- C₁₆H₁₉N₂Sb (space group P1̄, #2): r²SCAN with spin–orbit coupling valence-band spin splitting 0.00 meV, linear-in-k valence-band spin-splitting parameter 0.00 eV Å, conduction-electron spin splitting 0.00 meV, conduction-band spin-splitting coefficient α 0.00 eV Å
- Pd2OF3 (space group Pm): r²SCAN elastic constant C46 1.7 GPa
- Mg₂In₂S₅ (space group P3̄m1, #164): r²SCAN+rVV10 first-order pressure coefficient of the electronic gap 55.6 meV/GPa, calculated ∂E_g/∂(ln V) -2.30 eV, calculated volume deformation potential of the minimum direct band gap -2.30 eV, incompressibility K 41.3 GPa
- Mg₂Pt₃Ga₂ (space group R3̄m, #166): r²SCAN plasma energy 5.52 eV, rms electron group velocity at E_F 9.87 ×10⁵ m/s, ρ_0 × λ 16.6 ×10⁻¹⁶ Ω m², minimum plasma frequency 1.81 eV, largest intraband plasma frequency 6.64 eV, ρλ product along the best axis 11.5 ×10⁻¹⁶ Ω m²
- TmBe₁₃ (space group Fm3̄c, #226): r²SCAN ε′(633 nm) 4.2, imaginary permittivity ε″ at 633 nm 17
- MgPt₄In₃ (space group I4/mmm, #139): r²SCAN nearest-neighbour bond length d(Pt–In) 2.81 Å, nearest-neighbour bond length d(Mg–Pt) 2.83 Å
- Ca₂RuP₄ (space group P2₁/c, #14): HSE06 calculated band gap 0.78 eV
- PdSnGe (space group F4̄3m, #216): r²SCAN density of states at the Fermi level 0.34 per eV per atom
- InAl₃Sb₄ (space group P4̄3m, #215): r²SCAN+rVV10 shear modulus G 29.2 GPa, E-modulus 74.4 GPa, ν 0.27, mass density 4.66 g/cm3, incompressibility K 54.4 GPa, universal elastic anisotropy index 0.50
- K₂CePa₂Se₆ (space group C2/m, #12): r²SCAN+rVV10 heat of formation -1.72 eV/atom
- NiPd₄Ag₂ (space group Cmmm, #65): r²SCAN reflectivity (450 nm) 61 %, reflectivity (550 nm) 64 %, reflectivity (633 nm) 66 %, reflectivity (650 nm) 67 %
- FeHP₂O₇ (space group P2₁/c, #14): r²SCAN+U first-order pressure coefficient of the electronic gap 8.5 meV/GPa, calculated ∂E_g/∂(ln V) -0.25 eV, calculated volume deformation potential of the minimum direct band gap -0.49 eV, logarithmic volume derivative of the magnetic moment 0.01, incompressibility K 29.6 GPa
- C₉H₁₁NO₅S (space group P2₁, #4): r²SCAN+rVV10 distance to the convex hull 168 meV atom⁻¹, cohesive energy of the solid 4.80 eV/atom, mass density 1.60 g/cm3
- Cs₂Ca₃Cl₈ (space group C2/m, #12): r²SCAN+rVV10 shifted to the HSE06 gap direct-transition absorption onset at α = 1 × 10⁴ cm⁻¹ 6.75 eV, calculated E_onset − E_g 0.17 eV, direct-transition absorption onset at α = 10 × 10⁴ cm⁻¹ 7.43 eV, linear absorption coefficient (direct transitions, 589 nm) 0.00 per μm, photovoltaic efficiency limit of a 0.5 μm film from direct optical transitions 0.0 %
- Hf₃ZnGa₃ (space group C2/m, #12): r²SCAN Hf 5d electron count per atom (filled states) 3.1, occupied Hf 5d band centre relative to E_F -1.96 eV, Zn 3d electron count per atom (filled states) 9.9, occupied Zn 3d band centre relative to E_F -7.73 eV, Ga 4s electron count per atom (filled states) 1.1, occupied Ga 4s band centre relative to E_F -7.09 eV
- Ca2Rh5AgB2 (space group P4/mbm): r²SCAN Ca 3d partial density of states at the Fermi level per eV per Ca atom 0.10, Rh 4d partial density of states at the Fermi level per eV per Rh atom 0.55, Ag 4d partial density of states at the Fermi level per eV per Ag atom 0.13, B 2p partial density of states at the Fermi level per eV per B atom 0.18
- CaPu₂F₇ (space group R3̄m, #166): HSE06 calculated band gap 0.00 eV
- Rb₃TaPoSe₃ (space group R3m, #160): r²SCAN+rVV10 main component V_zz of the EFG tensor at Rb -4.54 ×10²¹ V/m², EFG asymmetry parameter η at the Rb site 0.24, magnitude of C_Q(Rb) 14.6 MHz, highest NQR transition frequency for Rb 7.39 MHz, main component V_zz of the EFG tensor at Ta 7.62 ×10²¹ V/m², EFG asymmetry parameter η at the Ta site 0.00
- RbLiBr₂ (space group Cmcm, #63): GW (G₀W₀@r²SCAN) calculated band gap 7.33 eV
- Sr₈Bi₅I (space group I4̄, #82): r²SCAN+rVV10 ratio of bulk to shear moduli (K/G) 1.59, longitudinal elastic wave velocity (v_l) 3.08 km s⁻¹, transverse wave speed c_T 1.80 km s⁻¹, average sound velocity 2.00 km s⁻¹, Debye characteristic temperature 179 K, κ_min 0.33 W/(m K)
- Mg4Zn2In (space group R-3m): r²SCAN imaginary part of the dielectric constant due to interband transitions at 0.5 eV 105, imaginary part of the dielectric constant due to interband transitions at 0.75 eV 71, imaginary part of the dielectric constant due to interband transitions at 1 eV 47, imaginary part of the dielectric constant due to interband transitions at 1.25 eV 44, imaginary part of the dielectric constant due to interband transitions at 1.5 eV 43, imaginary part of the dielectric constant due to interband transitions at 2 eV 22
- Li2CuPtO4 (space group P2/m): r²SCAN electron effective mass m_e* along the b direction 4.9 m₀, electron effective mass along a direction 9° from [001] 7.2 m₀, effective mass of conduction electrons along a direction inclined 9° to the reciprocal lattice vector a* 25 m₀
- Sc₂HBr₃ (space group C2/m, #12): r²SCAN+rVV10 heat of formation -1.50 eV/atom
- Li₂PaBr₆ (space group P3̄1c, #163): r²SCAN+rVV10 heat of formation -1.72 eV/atom